Simulation summary

YVO4 (space group I4_1/amd) by PBE+U (remark: the highest polar mode's) -> Γ-point TO mode frequency 788 cm-1
bunsenite (NiO) by BLYP -> Γ-point TO mode frequency 302 cm-1; vs lab value: zone-centre TO phonon = 390 cm⁻¹ (rock-salt, far-IR reflectance)
TlCl (space group Pm-3m) by PET-MAD, harmonic, on a structure that the potential relaxed and DFT didn't -> Γ-point TO mode frequency 49.1 cm-1; vs lab value: zone-centre TO phonon = 60.4 cm⁻¹ (low temperature)
B1 NbC by OFR2 -> Γ-point TO mode frequency 521 cm-1; vs lab value: zone-centre TO phonon = 17 THz (zone-centre optical mode, TO and LO not distinguished)
stibnite Sb2S3 (space group Pnma) by r2SCAN+D3 (remark: the highest polar mode's) -> Γ-point TO mode frequency 346 cm-1
WOCl4 (space group I4) by PBE+U (remark: the highest polar mode's) -> Γ-point TO mode frequency 799 cm-1
chalcopyrite-type ZnGeP2 by DFT-r2SCAN (remark: the highest polar mode's) -> Γ-point TO mode frequency 394 cm-1
rock salt BaO by optB88-vdW -> Γ-point TO mode frequency 108 cm-1; vs lab value: zone-centre TO phonon = 146 cm⁻¹